Simulation summary

| Crystal | System | Functional | Remark | Initial-state In 1s binding-energy shift (relative to its element's mean in the defect-free film) [eV] | Initial-state In 1s binding-energy shift (relative to the same atom without the defect) [eV] |
|---|---|---|---|---|---|
| a-In–Ga–Zn–O with cation ratio In:Ga:Zn = 3:2:1 | In atom (bonded to 6 O; 2.65 Å from the defect) at interstitial H (charge +1; as a hydroxyl; nearest metals Ga at 2.4 Å, Ga at 2.6 Å, Ga at 2.6 Å, In at 2.6 Å and In at 2.9 Å) | DFT-r2SCAN | not checked against measurements; a learned potential made the glass; without the cell's charged background, about 0.2 eV higher per unit of positive charge; with the core hole its sign may differ | 0.55 | 0.23 |
| amorphous In2O3 (a-In2O3) | In atom (with a share of the trapped electrons; neighbours O at 2.08, 2.13, 2.17 and 2.59 Å; nearest metal In at 2.89 Å; 1.43 Å from the defect) at an O vacancy with one H 3.3 Å away (charge -1; as H on metal; the missing O was bonded to 3 In; the metals nearest to the vacant site are In at 1.4 Å, In at 1.9 Å, In at 2.3 Å, In at 3.1 Å and In at 3.8 Å) | DFT-r2SCAN | not checked against measurements; a learned potential made the glass; metals trap two of the electrons, and in HSE06 such forms are almost never as stable as charge +1; without the cell's charged background, about 0.2 eV higher per unit of positive charge; with the core hole its sign may differ | 0.46 | 0.25 |
| amorphous oxide of In and Zn in the atomic ratio 5:1 | In atom (bonded to 5 O; 3.39 Å from the defect) at an O vacancy holding one H (charge +1; as H on metal; the missing O was bonded to 3 In and 1 Zn; nearest metals In at 2.1 Å, In at 2.2 Å, In at 2.6 Å, Zn at 3.3 Å and In at 3.4 Å) | DFT-r2SCAN | not checked against measurements; a learned potential made the glass; without the cell's charged background, about 0.2 eV higher per unit of positive charge; with the core hole its sign may differ | 0.71 | 0.16 |